Computed values

Formula, Space group, System, Functional, Remark, Result
CsLaCdCl6, P312, -, GGA-PBEsol, -, mean electron effective mass 0.79 m_e
SO2, P21, -, QSGW, -, calculated band gap 7.32 eV
Ir7Ni2, P-31m, on the lattice of Co7Ni2, r2SCAN meta-GGA, -, mean distance to the nearest neighbour 2.437 Å; mean distance from the Ir site to its 12 nearest neighbours 2.477 Å
Ni3Ti-type TiPt3, -, +2.25% shear strain between [0001] and [11-20], r2SCAN meta-GGA, -, mean distance to the nearest neighbour 2.746 Å; shortest distance from Ti to its first shell of neighbours 2.742 Å; longest distance from Ti to its first shell of neighbours 2.807 Å
ScIn3S6, R-3, -0.5% biaxial strain in the (10-10) plane, GGA-PBEsol, -, "energy relative to the unstrained cell 0.423 meV/atom; mean in-plane stress, positive in tension -0.574 GPa"
Sr2CoB2O6, C2/m, -, PET-OMat-S (machine-learned potential), -, volume 11.8 Å³/atom
Ir3NiSi2, P-4m2, -, LAK, -, calculated band gap 0.00 eV
RuIrNi2Al4, Pmm2, +0.75% biaxial strain in the (001) plane, r2SCAN meta-GGA, "doubtful: the k-mesh, or the interpolation on it, may be too coarse", density of states within about 0.2 eV of the Fermi level 0.412 states/eV per atom
YZr2Co4Zn, R-3m, -, TM, doubtful: it includes the strain energy of another functional's geometry, formation energy -0.17 eV/atom
Hf4SnS7Se3, P3m1, -, PET-OMAD-S+D3(BJ) (machine-learned potential), -, bulk modulus 46 GPa
BaMgPF, P4/nmm, -, DFT-LDA, -, formation energy -2.21 eV/atom
LuYTl6, P4/mmm, +4.5% shear strain between [100] and [001], optB88-vdW, -, density of states within about 0.2 eV of the Fermi level 0.483 states/eV per atom
Sr3NiN2O, P4/mmm, +0.75% biaxial strain in the (001) plane, r2SCAN meta-GGA, -, "hole mass (harmonic mean over directions) 0.977 m_e; largest spin moment on one atom 1.067 μB; energy relative to the unstrained cell 0.907 meV/atom; mean in-plane stress, positive in tension 1.222 GPa"
Ba2SrY3Ag3Sn3, Imm2, -2% biaxial strain in the (100) plane, r2SCAN meta-GGA, -, lattice constant a 5.606 Å; lattice constant b 16.23 Å; lattice constant c 7.623 Å; density 6.264 g/cm³; mean distance to the nearest neighbour 3.254 Å; shortest distance from Sr to its first shell of neighbours 3.219 Å
Zr2Ir2InAl, P-6m2, -, AM05, -, volume 17.2 Å³/atom
UO2Br, Cmcm, +1.6% uniaxial strain along [100], LDA+U+SOC, -, "largest spin moment on one atom 0.217 μB; largest orbital moment on one atom, in size 0.500 μB"